compound & space group & case & theory & maximum displacement of a host atom from its unrelaxed position [Å] \\
\hline
trigonal ordered Sn₀.₃₇₅Ge₀.₃₇₅Si₀.₂₅ & P3m1 & point defect Siᵢ×, simulation box of 32 atoms & DFT (PBE) & 2.496 \\
orthorhombic LiMg & Amm2 & point defect Hᵢ×, biaxially strained by -1.5% in the (10-10) plane, cell of 32 atoms & DFT (PBE) & 0.076 \\
dhcp Al & - & point defect Alᵢ×, simulation box of 48 atoms & DFT (PBE) & 1.178 \\
WRuIr2O8 & Cmmm & neutral O interstitial, 24-atom cell & DFT (PBE) & 0.716 \\